First-principles data

Compound  Case  Method  Remark  Harmonic frequency [cm-1]
α-cristobalite SiO2(101) surface with 4.9 single silanol groups per nm²  band of the antisymmetric Si-O stretch of O bonded to two Si (one mode per cell) at the reacting site after the step O-H* + Si(nPr)(OMe)3 → O-Si(OMe)3* + C3H8, slab model with a cell area of 1.6 nm²  rev-vdW-DF2  such values missed their lab check in r2SCAN+rVV10; the product may have lower forms  1117